Calculated properties

Compound	Space group	Functional	L*	CIELAB red-green coordinate a*	Colour coordinate b*	C* (CIELAB color)
Mg3Rh4Sb	R-3m	r2SCAN	78	0.00	2	2